{"compound": "Mn1 Sb2 Ti5", "space_group": "I4/mcm, #140", "method": "r2SCAN with spin–orbit coupling", "Mn orbital magnetic moment (spin quantization axis along c) [Bohr magnetons]": 0.003, "Mn orbital moment for magnetization along the a axis [Bohr magnetons]": 0.005}
{"compound": "V4AuC2Sb", "space_group": "P-6m2", "method": "r2SCAN with spin–orbit coupling", "magnetic anisotropy constant K [MJ/m³]": 0.15, "magnetic anisotropy ΔE [meV per magnetic atom]": 0.048}
{"compound": "As2 O1 Sr4", "space_group": "I4/mmm, #139", "system": "Sr interstitial, in the growth that favours it most", "method": "r2SCAN+rVV10 with HSE06 band edges", "remark": "further charges may be stable", "formation energy at the VBM for charge state +1 [eV]": 0.43}
{"compound": "CuAu-ordered GaSb0.5As0.5", "space_group": "P-4m2, #115", "system": "O on the As site", "method": "hybrid DFT (HSE06)", "remark": "further charges may be stable", "(+1/-1) transition level above the valence band [eV]": 0.30, "(+1/-1) transition level below the conduction band [eV]": 0.36}
{"compound": "RbErO2(0001) [R-3m] on a 6H SiC(0001)B substrate", "method": "r2SCAN+rVV10 with HSE06 band edges", "remark": "4f levels left out", "valence-band edge of the film above that of the substrate [eV]": 0.44, "conduction-band edge of the film above that of the substrate [eV]": 2.61}
{"compound": "Fe1 Ru1 V3", "space_group": "C2/m, #12", "method": "r2SCAN with spin–orbit coupling", "iron orbital moment m_orb for the [0.11 0 1] spin direction [Bohr magnetons]": 0.053, "ruthenium orbital moment m_orb for the [0.11 0 1] spin direction [Bohr magnetons]": 0.007, "Fe orbital magnetic moment (spin quantization axis along b) [Bohr magnetons]": 0.050, "Ru orbital magnetic moment (spin quantization axis along b) [Bohr magnetons]": 0.009}
{"compound": "Ag3AuTe2", "space_group": "P-1", "method": "r2SCAN+rVV10", "Vzz(Au) [×10²¹ V/m²]": -25.1, "EFG asymmetry parameter η at the Au site": 0.51, "magnitude of CQ(Au) [MHz]": 332, "highest-frequency Au NQR line [MHz]": 173}
{"compound": "AlB2-type TaB2", "space_group": "P6/mmm", "method": "DFT (r2SCAN)", "ħω of the lowest plasmon [eV]": 22.72}
{"compound": "monoclinic AlNbO4", "system": "Nb-on-Al antisite defect", "method": "r2SCAN with HSE06 band edges", "remark": "further charges may be stable", "unpaired electron count at charge 0": 2}
{"compound": "a-SiO2–Al2O3–La2O3 (79.5 mol% SiO2, 13.3 mol% Al2O3, 7.2 mol% La2O3)", "method": "r2SCAN+U with HSE06's shift", "remark": "a learned potential made the glass", "calculated Tauc gap energy ET [eV]": 6.553, "index of refraction (n) for 633 nm light": 1.598}
{"compound": "Tm3Co11B4", "space_group": "P6/mmm", "method": "DFT (r2SCAN)", "(ρλ)_max (worst transport axis) [×10⁻¹⁶ Ω m²]": 21.8, "transport spin polarization [%]": 43}
{"compound": "Ca4(CN2)N2", "space_group": "Pnma", "system": "at 300 K", "method": "DFT (r2SCAN)", "median mean free path Λ of thermal energy carriers [nm]": 7.5, "median relaxation time of heat-carrying phonons [ps]": 2.4}
{"compound": "Ni5 Pt4 Rh1", "space_group": "P4/mmm, #123", "method": "DFT (r2SCAN)", "Vzz(Rh) [×10²¹ V/m²]": -0.21, "EFG asymmetry parameter η at the Rh site": 0.00}
{"compound": "Fm-3m MgSe(100) on Pm-3m K3AuO(100)", "method": "r2SCAN+rVV10", "work of separation W_sep [J m⁻²]": 1.14, "minimum interfacial distance [Å]": 1.98, "potential step due to the interface dipole [eV]": 3.66}
{"compound": "Co2 Fe3 Y1", "space_group": "P6/mmm, #191", "method": "r2SCAN with spin–orbit coupling", "magnetic anisotropy constant K [MJ/m³]": -0.87, "magnetic anisotropy ΔE [meV per magnetic atom]": -0.095}
{"compound": "Au1 Ca1 Si1", "space_group": "C2/m, #12", "method": "DFT (r2SCAN)", "Vzz(Au) [×10²¹ V/m²]": 23.2, "EFG asymmetry parameter η at the Au site": 0.21}
{"compound": "Al1 Ni1 Pt2", "space_group": "P4/mmm, #123", "method": "r2SCAN with spin–orbit coupling", "Pt orbital magnetic moment (spin quantization axis along c) [Bohr magnetons]": 0.030, "Ni orbital moment for magnetization along the a axis [Bohr magnetons]": -0.010}
{"compound": "Ga1 Sb1 Y2 Zr2", "space_group": "I4mm, #107", "method": "DFT (r2SCAN)", "ΘCW [K]": 244}
{"compound": "O8 V3 Zn2", "space_group": "P1, #1", "method": "r2SCAN+U", "calculated smallest direct gap [eV]": 1.14}
{"compound": "Fe1 La2 Mg1 Y1", "space_group": "P4/mmm, #123", "method": "r2SCAN with spin–orbit coupling", "La orbital magnetic moment (spin quantization axis along c) [Bohr magnetons]": -0.006, "Fe orbital magnetic moment (spin quantization axis along c) [Bohr magnetons]": 0.001, "La orbital moment for magnetization along the a axis [Bohr magnetons]": -0.003, "Fe orbital moment for magnetization along the a axis [Bohr magnetons]": 0.008}
{"compound": "Cd1 N8 Na4 U3", "space_group": "R-3m, #166", "system": "Cd-on-Na antisite defect, site 3a at 0 0 0, in equilibrium with the phases into which the crystal would decompose", "method": "r2SCAN with HSE06 band edges", "remark": "further charges may be stable", "formation energy at the VBM for charge state +1 [eV]": -0.35}
{"compound": "chalcopyrite CuAlSe2", "space_group": "I-42d", "method": "DFT (r2SCAN)", "m* (hole polaron) [m_e]": 0.91}
{"compound": "Au1 Br1 F2", "space_group": "Pnna, #52", "method": "r2SCAN+rVV10", "Vzz(Au) [×10²¹ V/m²]": -8.49, "EFG asymmetry parameter η at the Au site": 0.07, "magnitude of CQ(Au) [MHz]": 112, "highest-frequency Au NQR line [MHz]": 56.2}
{"compound": "C4H4O4N2", "space_group": "P21/c", "method": "r2SCAN+rVV10", "root-mean-square displacement of oxygen atoms along a at 298 K [Å]": 0.246, "r.m.s. amplitude of vibration of oxygen parallel to the b axis at 298 K [Å]": 0.200, "root-mean-square displacement of oxygen along the c axis at 298 K [Å]": 0.204, "root-mean-square displacement of nitrogen atoms along a at 298 K [Å]": 0.189, "r.m.s. amplitude of vibration of nitrogen parallel to the b axis at 298 K [Å]": 0.173, "root-mean-square displacement of nitrogen along the c axis at 298 K [Å]": 0.151}
{"compound": "Ge1 Hf3 O8", "space_group": "P-43m, #215", "system": "Cr on the Hf site", "method": "r2SCAN with HSE06 band edges", "(+2/+1) double donor level above the valence band [eV]": 0.95, "(+2/+1) double donor level below the conduction band [eV]": 5.16}
{"compound": "ZrNi2Ga contact to InAlAs2(110)", "method": "r2SCAN with HSE06 band edges", "remark": "this method failed its lab check", "ΦBn [eV]": 0.46, "ΦBp [eV]": 0.90}
{"compound": "Co1 Cr1", "space_group": "Pm-3m, #221", "method": "DFT (r2SCAN)", "bulk modulus B0 [GPa]": 233}
{"compound": "ZrSiS/BiOI monolayer contact", "method": "r2SCAN+rVV10 with HSE06 band edges", "remark": "this method failed a lab check: a barrier's change between two contacts, against spectra", "ΦBn [eV]": -0.068}
{"compound": "La4Ge2Te", "space_group": "I-42d", "method": "DFT (r2SCAN)", "ΘCW [K]": 136}
{"compound": "RbHgPuSe3", "space_group": "Cmcm", "method": "r2SCAN+rVV10", "EFG asymmetry parameter η at the Rb site": 0.38, "Vzz(Hg) [×10²¹ V/m²]": -19.5, "EFG asymmetry parameter η at the Hg site": 0.32}
{"compound": "Ga2 Ir1 Ni2 Pt1 Ti2", "space_group": "Pm, #6", "method": "DFT (r2SCAN)", "energy above the ground-state hull [meV per atom]": 21, "energy of cohesion [eV per atom]": 5.35, "total density of states (TDOS) at EF [per eV per atom]": 0.60, "unrenormalised electronic heat capacity coefficient [mJ/(mol K²)]": 11.36, "crystallographic density Dx [g cm⁻³]": 11.24, "heat of formation with spin-orbit effects included [eV per atom]": -0.702}
{"compound": "Cs3Bi2Br9", "space_group": "P-3m1", "method": "r2SCAN with spin–orbit coupling", "ratio of electrical conductivity to relaxation time at 900 K without doping [×10¹⁸ per Ω m s]": 4.4e-05}